Computed values

Formula & Space group & System & Functional & Remark & Distance between the C-C neighbours that the load stretches most (at 21% tensile strain) [Å] & Distance between the C-C neighbours that the load stretches most (at 24% tensile strain) [Å] & Distance between the C-C neighbours that the load stretches most (at 27% tensile strain) [Å] & Distance between the C-C neighbours that the load stretches most (at 30% tensile strain) [Å] \\
\hline
C (carbon) & Fd-3m, cubic & strained along the (110) plane normal, no lateral cell relaxation & r²SCAN & past the first instability in r2SCAN & 1.781 & 1.819 & 1.858 & 1.900 \\